First-principles data

With TPSS, we obtain for Ag5GaAs in P4/mmm a density of electronic states g(E) within roughly 0.2 eV on either side of the Fermi level of 0.318 states/eV per atom.
With r2SCAN+D3(BJ), we obtain for CuCaO2 in Cmmm, No. 65 (-1.5% (010) biaxial strain) a density of electronic states g(E) within roughly 0.2 eV on either side of the Fermi level of 0.270 states/eV per atom, an elastic strain energy of 4.985 meV/atom and a mean biaxial stress (tension positive) of -4.740 GPa.
With PBEsol, we obtain for Ni3Sn4 in C2/m a density of electronic states g(E) within roughly 0.2 eV on either side of the Fermi level of 0.413 states/eV per atom.
Calculations on VGaSe2 in R-3m with r2SCAN yield a density of electronic states g(E) within roughly 0.2 eV on either side of the Fermi level of 0.555 states/eV per atom and a Fermi velocity averaged over the Fermi surface of 4.318 10⁵ m/s.
With optB86b-vdW, we obtain for CuAg2Li3 in Amm2, No. 38 (-3% (001) biaxial strain) a density of electronic states g(E) within roughly 0.2 eV on either side of the Fermi level of 0.319 states/eV per atom.
With vdW-DF-cx, we obtain for In3B2P5 in R-3m, No. 166 a density of electronic states g(E) within roughly 0.2 eV on either side of the Fermi level of 0.351 states/eV per atom.
With SCAN, we obtain for Ag2Nb in P6/mmm, No. 191 a density of electronic states g(E) within roughly 0.2 eV on either side of the Fermi level of 0.274 states/eV per atom and a Fermi velocity averaged over the Fermi surface of 5.396 10⁵ m/s.
With PBEsol+SOC, we obtain for fcc Ir in Fm-3m, No. 225 (applied [110]–[001] shear of +3%) a density of electronic states g(E) within roughly 0.2 eV on either side of the Fermi level of 0.931 states/eV per atom, a Fermi velocity averaged over the Fermi surface of 7.303 10⁵ m/s, an elastic strain energy of 11.47 meV/atom and a shear stress of 8.611 GPa.
With r2SCAN, we obtain for Pd2CuGa in P4/mmm (-1.6% biaxial strain in the (001) plane) a density of electronic states g(E) within roughly 0.2 eV on either side of the Fermi level of 0.183 states/eV per atom, an elastic strain energy of 4.177 meV/atom and a mean biaxial stress (tension positive) of -2.920 GPa.
Calculations on SnInAu2 in R-3m, No. 166 with OFR2 (remark: doubtful: it relaxed to a cell whose proportions differ from the given one's by over 8%) yield a density of electronic states g(E) within roughly 0.2 eV on either side of the Fermi level of 0.426 states/eV per atom, a Fermi velocity averaged over the Fermi surface of 11.27 10⁵ m/s and an energy difference ΔE with respect to the Pmmn phase of 66.65 meV/atom.
Calculations on PdPt2Sb2 in R-3m with WC yield a density of electronic states g(E) within roughly 0.2 eV on either side of the Fermi level of 0.376 states/eV per atom.
Calculations on Al2Ti2C3 in C2/m, No. 12 (applied [001]–[010] shear of +4.5%) with WC yield a density of electronic states g(E) within roughly 0.2 eV on either side of the Fermi level of 0.385 states/eV per atom.
With rSCAN, we obtain for Ga3P2As in Immm, No. 71 (fixed In3P2As cell) a density of electronic states g(E) within roughly 0.2 eV on either side of the Fermi level of 0.618 states/eV per atom.
Calculations on SnHgS in Cmcm, No. 63 (pressure: 1 GPa) with OFR2 yield a density of electronic states g(E) within roughly 0.2 eV on either side of the Fermi level of 0.088 states/eV per atom.
With r2SCAN, we obtain for Rh3MoTi4 in P4/mmm, No. 123 a density of electronic states g(E) within roughly 0.2 eV on either side of the Fermi level of 0.826 states/eV per atom.
Calculations on Mo2V3Zr2 in R-3m, No. 166 with vdW-DF2 yield a density of electronic states g(E) within roughly 0.2 eV on either side of the Fermi level of 1.394 states/eV per atom.
Calculations on MnNi2InN in P4/mmm with PBEsol (remark: doubtful) yield a density of electronic states g(E) within roughly 0.2 eV on either side of the Fermi level of 0.745 states/eV per atom, a spin polarization P close to the Fermi level of 4.04 % and a maximum atom-resolved spin moment of 1.891 Bohr magnetons.
With r2SCAN+D3(BJ), we obtain for Sn2Ag2YCa in P-3m1, No. 164 a density of electronic states g(E) within roughly 0.2 eV on either side of the Fermi level of 0.421 states/eV per atom.
With r2SCAN, we obtain for NiCo2Fe3 in C2/m, No. 12 (pressure: 9 GPa) a density of electronic states g(E) within roughly 0.2 eV on either side of the Fermi level of 0.734 states/eV per atom, a spin polarization P close to the Fermi level of -66.56 % and a maximum atom-resolved spin moment of 2.719 Bohr magnetons.
Calculations on Al3Cu7 in Cm (on the lattice of Ni3Cu7) with BEEF-vdW yield a density of electronic states g(E) within roughly 0.2 eV on either side of the Fermi level of 0.286 states/eV per atom.
With rev-vdW-DF2, we obtain for CuAlOSe in P4/nmm (at 0.5 GPa) a density of electronic states g(E) within roughly 0.2 eV on either side of the Fermi level of 0.254 states/eV per atom.
Calculations on RhNiCu3Al5 in P4mm (-1% biaxial strain in the (100) plane) with WC yield a density of electronic states g(E) within roughly 0.2 eV on either side of the Fermi level of 0.300 states/eV per atom.
With N12, we obtain for PdPtFe2 in Pmmm, No. 47 a density of electronic states g(E) within roughly 0.2 eV on either side of the Fermi level of 0.643 states/eV per atom, a Fermi velocity averaged over the Fermi surface of 4.291 10⁵ m/s, a spin polarization P close to the Fermi level of -50.60 % and a maximum atom-resolved spin moment of 2.770 Bohr magnetons.
With r2SCAN+SOC, we obtain for Al4SnRhSc in P4/mmm, No. 123 (-1% (100) biaxial strain) a density of electronic states g(E) within roughly 0.2 eV on either side of the Fermi level of 0.296 states/eV per atom.